Computed values

formula & symmetry & method & result \\
\hline
orthorhombic Al1 P1 S4 & P222 & r2SCAN+rVV10 & a-axis electron effective mass 1.2 m_e; electron effective mass m$_{e}$* along the b direction 3.4 m_e; electron effective mass along [001] 5.2 m_e \\
Zr3I2Br4 & P3m1 & r2SCAN+rVV10 shifted to the HSE06 gap & n(0) 3.08; high-frequency dielectric constant ε$_{∞}$ 9.50; real refractive index (589 nm) 4.14; zero-frequency electronic birefringence Δn(0) 0.957; refractive-index anisotropy at 589 nm 2.346; direct-transition absorption onset at α = 1 × 10⁴ cm⁻¹ 1.61 eV \\
tetragonal Ca1 In1 Sb1 & I4/mmm & r2SCAN+rVV10 & atomic volume 28 Å³ per atom \\
orthorhombic Ag1 Au3 Sn1 & Cmcm & r²SCAN & per-atom electron population of the occupied Ag(4d) states 9.9; occupied Ag 4d band center relative to the Fermi level -4.60 eV; per-atom electron population of the occupied Au(5d) states 9.7; occupied Au 5d band center relative to the Fermi level -4.54 eV; per-atom electron population of the occupied Sn(5s) states 1.7; occupied Sn 5s band center relative to the Fermi level -7.19 eV \\
monoclinic Co2 Ga1 Ge2 & C2/c & r²SCAN & magnetic moment per atom 0.0 Bohr magnetons per atom \\
orthorhombic Co6 F11 O1 & Amm2 & r2SCAN+U & shortest Co–O bond length 1.75 Å; shortest Co–F bond length 1.99 Å \\
monoclinic Bi2 Ir2 Ti1 Zr1 & Pm & r²SCAN & average Bader volume per Zr atom 14.9 Å³; average Bader volume per Ti atom 11.6 Å³; average Bader volume per Ir atom 25.8 Å³; average Bader volume per Bi atom 25.2 Å³ \\
triclinic Cl3 Cu1 Na1 & P$\bar{1}$ & r2SCAN+rVV10 & energy above the ground-state hull 36 meV/atom; atomization energy per atom 3.15 eV/atom; crystal density 2.86 g/cc \\
orthorhombic Ga1 Mg2 Sn2 & Cmc2$_{1}$ & r²SCAN & crystal density 5.15 g/cc \\
tetragonal Cu2 Pd1 Zn1 & P4/mmm & r²SCAN & formation energy from the elements -0.3 eV/atom \\
TlPbYBr6 & P-31c & r2SCAN+rVV10 & theoretical band gap 3.9 eV \\
Sc6Pt2S & P21/c & r²SCAN & DOS at the Fermi level 0.85 per eV per atom \\